Compound & System & Method & Bond length r(Li–Ga) at the defect centre (64-site cell, one-point Brillouin-zone sampling) [angstrom] \\
\hline
germanium & $\mathrm{Ga_{Ge}}$-$\mathrm{Li_{i}}$ associate, C_3v configuration in the 0 charge state, lattice constants fixed at measured values & RPBE & 2.491 \\